Calculated properties

1. beta-silicon nitride (space group P6_3/m, #176), hafnium–oxygen defect pair (Hf_Si–O_i), net magnetization 0 μB (q = 0), 1 μB (q = -1): DD-r2SCAN (remark: one charge is never the lowest (negative U)) offset ΔQ of the potential energy curve minima for charge states 0 and -1 4.63 amu^½ Å, peak atomic displacement for the 0/-1 charge-state pair 0.73 Å
2. zincblende cadmium telluride (space group F-43m, #216), phosphorus–vacancy defect pair (P_Te–V_Te), charge +1, Cs symmetry, local vibrational mode: the 3rd highest of 4 found about its light atoms, mainly a stretch of Cd-P: r2SCAN mode kinetic energy fraction on the defect P 0.85, kinetic energy fraction of the mode localized on a Cd neighbor at 2.52 Å from the defect P 0.11, kinetic energy fraction of the mode localized on a Cd neighbor at 2.46 Å from the defect P 0.03, angular deviation from ⟨111⟩ of the motion of the phosphorus atom in the defect 16 degrees